Ti2GaC MAX phase (P63/mmc): theory against experiment

Lattice constant c: calculated: DFT (PBEsol) 13.3 Å; r2SCAN meta-GGA 13.36 Å | expt.: 13.52 Å (MAX phase)
Lattice constant a: calculated: r2SCAN meta-GGA 3.071 Å; DFT (PBEsol) 3.045 Å | expt.: 3.07 Å (MAX phase)